Computed values

| formula | system | theory | remark | ΔE‡ relative to the adsorbed reactants [eV] | transition-state energy relative to the separated reactants [eV] | backward barrier from the surface-bound products [eV] | effective barrier (largest energy rise from an earlier to a later state along the pathway, including desorption) [eV] |
|---|---|---|---|---|---|---|---|
| (10-10) face of α-quartz SiO<sub>2</sub> carrying 7.6 vicinal silanol groups per nm² | etch step (*O)3Si(OH) + HF(g) + H2O(g) → (*O)3SiF + H2O(g) + H2O(g) (HF replacing OH, with H2O as the proton's relay), computational cell spanning 1.31 nm² in the surface plane | r2SCAN+rVV10 | this method missed its lab check on barriers; the saddle may be that of another motion | 1.18 | -0.29 | 1.18 | 1.50 |